Calculated properties

[r2SCAN] WC-type molybdenum mononitride (space group P-6m2), dilute point defect Ti_Mo: solution energy E_sol at solute saturation = -0.79 eV, volume change ΔV = -1.5 Å³ per solute atom
[r2SCAN] FeIr3 (space group Pm-3m), isolated Cu solute atom (remark: it replaces Ir): solution energy E_sol at solute saturation = 0.27 eV, volume change ΔV = -2.0 Å³ per solute atom
[r2SCAN] ZrTiN2 (space group P4/mmm), isolated Cu solute atom (remark: it replaces Ti): solution energy E_sol at solute saturation = 0.72 eV, volume change ΔV = 1.0 Å³ per solute atom
[r2SCAN] ZrNiBi (space group F-43m), dilute Te solute (remark: it replaces Bi): solution energy E_sol at solute saturation = 0.67 eV, volume change ΔV = 3.9 Å³ per solute atom
[r2SCAN] orthorhombic dinickel silicide, isolated Pt solute atom (remark: it replaces Ni): solution energy E_sol at solute saturation = 0.46 eV, volume change ΔV = 6.3 Å³ per solute atom
[r2SCAN] Al8C3N4 (space group R-3m), dilute point defect Zr_Al: solution energy E_sol at solute saturation = 1.32 eV, volume change ΔV = 7.8 Å³ per solute atom
[r²SCAN+rVV10] Cu2GeTe3 (copper germanium telluride) (space group Imm2), isolated Ga solute atom (remark: it replaces Ge): solution energy E_sol at solute saturation = -0.13 eV, volume change ΔV = -3.1 Å³ per solute atom
[r2SCAN] tau4-FeAl3Si2 (space group Pbcn), isolated S solute atom (remark: it replaces Si): solution energy E_sol at solute saturation = 2.07 eV, volume change ΔV = 0.4 Å³ per solute atom
[r2SCAN] β-WB (space group Cmcm), dilute O solute on B's site: solution energy E_sol at solute saturation = 4.02 eV, volume change ΔV = 3.2 Å³ per solute atom
[r2SCAN] Y3Rh2Si3 (space group Cmcm), isolated Ga solute atom (remark: it replaces Si): solution energy E_sol at solute saturation = 0.19 eV, volume change ΔV = 3.1 Å³ per solute atom
[r2SCAN] L12 titanium trialuminide, isolated Ru solute atom (remark: it replaces Al): solution energy E_sol at solute saturation = -0.05 eV, volume change ΔV = -3.6 Å³ per solute atom
[r2SCAN] Zr2Cu (space group I4/mmm), dilute Sn solute (remark: it replaces Cu): solution energy E_sol at solute saturation = 1.02 eV, volume change ΔV = 13.0 Å³ per solute atom
[r2SCAN] Y5Ru2 (space group C2/c), isolated Al solute atom (remark: it replaces Y): solution energy E_sol at solute saturation = 0.81 eV, volume change ΔV = -17.8 Å³ per solute atom
[r2SCAN] orthorhombic platinum silicide (space group Pnma), isolated Ga solute atom (remark: it replaces Si): solution energy E_sol at solute saturation = -0.15 eV, volume change ΔV = 0.7 Å³ per solute atom
[r2SCAN] YMgAg (space group P-62m), isolated Bi solute atom (remark: it replaces Ag): solution energy E_sol at solute saturation = -0.01 eV, volume change ΔV = 8.7 Å³ per solute atom
[r2SCAN] Nb3Al2C (space group P4132), isolated Sr solute atom (remark: it replaces Nb): solution energy E_sol at solute saturation = 4.30 eV, volume change ΔV = 13.8 Å³ per solute atom